{"formula": "BiCdSe2Br", "sg": "Pnma", "xc": "r²SCAN+rVV10", "shear elastic modulus [GPa]": 17, "Young's modulus (Y) [GPa]": 46}